First-principles data

Q: What does r2SCAN give for an O atom (bonded to 2 In and 1 Ga; 3.01 Å from the defect) at an O vacancy (charge 0; the missing O was bonded to 3 In and 1 Ga; nearest metals Ga at 1.6 Å, In at 2.0 Å, In at 2.6 Å, In at 2.6 Å and In at 3.6 Å) in amorphous oxide with a metal composition of In:Ga:Zn = 3:2:1 (remark: such values missed their lab check; a learned potential made the glass)?
A: The quadrupole coupling C_Q of ¹⁷O is 6.04 MHz and the field-gradient asymmetry η is 0.37.

Q: What does HSE06 on r²SCAN geometries give for an O atom (bonded to 2 In and 2 Ga; 3.93 Å from the defect) at interstitial H (charge +1; as a hydroxyl; nearest metals Ga at 2.5 Å, Ga at 2.6 Å, Ga at 2.8 Å, Ga at 2.9 Å and In at 3.1 Å) in amorphous oxide of In and Ga in the atomic ratio 1:2 (remark: such values missed their lab check; a learned potential made the glass; includes a lasting rearrangement of the glass)?
A: The quadrupole coupling C_Q of ¹⁷O is -2.08 MHz.

Task: estimate the LAK on r²SCAN geometries result for an O atom (bonded to 3 Ga at 1.82 to 1.90 Å) (the lower in coupling of 2 such) in amorphous oxide of In and Ga in the atomic ratio 1:5 (defect-free quenched configuration #4) (remark: such values missed their lab check; a learned potential made the glass).
Answer: quadrupole coupling C_Q of ¹⁷O 3.53 MHz